## glassy InGaZnO4, In atom (bonded to 5 O; 3.45 Å from the defect) at an O vacancy (charge +2; the missing O was bonded to 1 Ga and 3 Zn; nearest metals Zn at 2.1 Å, Zn at 2.6 Å, Zn at 2.7 Å, Ga at 2.9 Å and In at 3.5 Å)
DFT (r2SCAN) results
remark: not checked against measurements; a learned potential made the glass; without the cell's charged background, about 0.2 eV higher per unit of positive charge; with the core hole its sign may differ
In 1s BE shift (initial state only) vs. mean In BE of the defect-free film: -0.02 eV
In 1s BE shift (initial state only, same atom, defective minus pristine): 0.13 eV

## H_O (one H on an O site) in amorphous In-Ga-Zn oxide with In:Ga:Zn = 1:1:2, site mean
hybrid DFT (HSE06) results
remark: a learned potential made the glass; not checked against measurements
lowest single-hop barrier from metal-bound H to hydroxyl, charge state +1: 1.23 eV
min. hopping barrier (single hop), H moving among metals, charge state +1: 1.79 eV

## diffusion of subsurface C toward the Si-terminated PtSi(011) surface, axes b < a < c, 1.3 C atoms/nm², from its most stable site up to 2.37 Å deep to that on the surface
BEEF-vdW + harmonic transition-state theory on rescaled rev-vdW-DF2 geometries and vibrations results
remark: not checked against measurements; a host atom moved far off its site; the saddle leads to a state with a displaced host atom
log₁₀ k (T = 200 °C, k in s⁻¹): 7.3
log₁₀ k (T = 300 °C, k in s⁻¹): 8.3
log₁₀ k (T = 400 °C, k in s⁻¹): 9.0

## Ru (space group P63/mmc), free-standing 2.99 nm thick (0001) film, 14 atomic layers, with 7.9 N atoms/nm² adsorbed in an ordered layer on the top face, 300 K, current along [1-100]
DFT (r2SCAN) results
remark: not checked against measurements
conductance per unit width in the ballistic limit: 51.0 G₀/nm
conductance per unit cross-section in the ballistic limit: 1.32 ×10¹⁵ S/m²
specific ballistic conductance (G/A) divided by its bulk value: 0.940
electrical conductivity normalized to the bulk value for the same constant relaxation time: 0.721
G_bal/G_bal,clean along the same crystal direction: 0.898

## α-cristobalite SiO2(101) with 4.9 single Si-OH groups per nm², etch step (*CH2)(*O)2SiF + H(g) → (*O)2SiF• + *CH3 (H• breaking the Si-C back bond, from the C side; CH2 in place of one of the site's O neighbours), 1.63 nm² surface cell
rev-vdW-DF2//r2SCAN+rVV10 results
remark: not checked against measurements; the product probably lies well above its usual form
reaction energy referenced to the separated reactants: -0.03 eV

## (111) face of TiN with a full O adlayer, one-third H-capped, occupying the positions of the missing next N layer, C atom (in C4HF5, which has no bond to the surface; bonded to 2 F and C; one of 2 alike) of reacted hexafluorobutadiene (split into C4HF5 (with H from the slab, with no bond to the surface) and HF (with H from the slab, with no bond to the surface)), surface coverage 1.08 nm⁻²
r2SCAN+rVV10 results
remark: an idealized termination; other products may be lower
C-F bond length (min): 1.31 Å
distance from C to its farthest bonded F neighbor: 1.34 Å
internuclear distance of the carbon-carbon bond: 1.33 Å
height z (z = 0 at the top heavy atom of the adsorbate-free surface): 3.3 Å

## LiRhGa2 (space group Fm-3m), (001) top surface, current in that plane and perpendicular to [110], single crystal with fully diffuse surfaces
r2SCAN + a Boltzmann size-effect model results
remark: not checked against measurements; its bulk resistivity comes from a calculation that missed its lab check
film resistivity ρ at t = 5 nm, T = 295 K: 25.8 μΩ-cm
film resistivity ρ at t = 10 nm, T = 295 K: 21.0 μΩ-cm
film resistivity ρ at t = 20 nm, T = 295 K: 18.6 μΩ-cm

## amorphous Ta2O5 film surface with an areal OH density of 4.7/nm², reaction O-H* + Si(nPr)(OMe)3 → O-Si(nPr)(OMe)2* + MeOH (Si(nPr)(OMe)3 = trimethoxy(propyl)silane), 1.27 nm² supercell
HSE06-D3(BJ)//r2SCAN+rVV10 results
remark: r2SCAN+rVV10 missed its lab check on barriers; one patch of a glass that a learned potential made; the saddle may be that of another motion; the slab has a lower form
ΔE‡ (from the adsorbed state): 1.18 eV
apparent activation energy relative to the separated reactants: -0.52 eV

## wurtzite AlN with In on 33.3% of the cation sites, (0001) film at -3% biaxial strain, one quasi-random Al32In16N48 cell
DFT (LDA) results
remark: the same calculation in r2SCAN+rVV10 missed its lab check
ε∞ perpendicular to c: 5.23
high-frequency dielectric constant parallel to the c axis: 5.61

## gas-phase ion-pair process e⁻ + Te(OH)2 → Te(OH)⁺ + OH⁻ + e⁻
B2GP-PLYP-D3(BJ)//ωB97X-D3(BJ) results
remark: not checked against measurements
thermodynamic energy threshold E_thr at 0 K: 9.61 eV

## thallium copper telluride (TlCu2Te2) (space group I4/mmm, no. 139), cell and coordinates from the r²SCAN meta-GGA
LAK results
mean Fermi velocity vF: 5.92 ×10⁵ m/s

## the reaction BHI* → BH* + I* on Mo(321)
optB88-vdW//rev-vdW-DF2 results
remark: the same calculation in rev-vdW-DF2 missed its lab check
forward barrier Ea,fwd, referenced to the adsorbed reactant: 0.01 eV

## dissociative ionization of gaseous C2F5I into CF3CFI + F⁺ + 2 e⁻ by electron impact, parent molecule: pentafluoroiodoethane
ωB97M-V//ωB97X-D3(BJ) results
thermodynamic energy threshold E_thr at 0 K: 22.33 eV

## reaction Ir(acac)(CO)2(g) → Ir(s) + 3/2 C2H4(g) + 4 CO(g) + 1/2 H2(g), acac: acetylacetonate
ωB97M(2) with measured sublimation enthalpies results
remark: the same calculation in ωB97M-V missed its lab check
change in enthalpy on reaction, ΔH, at 298 K: 3.81 eV

## Si-terminated IrSi(011) with one Ir atom 0.8 Å below the surface replaced by In, In relaxes to an off-site position, axes chosen so that b < a < c
rev-vdW-DF2 results
remark: this method missed its lab check on pure metals
energy change on replacing one iridium atom with indium drawn from gaseous InH3 less 3/2 H2, the removed atom going to solid iridium: -1.76 eV

## gas-phase reaction Zn(C2H5)F → ZnF + C2H5
r2SCAN-D4//PBE0-D3(BJ) results
remark: not checked against measurements
reaction enthalpy ΔrH at T = 298 K: 273.0 kJ/mol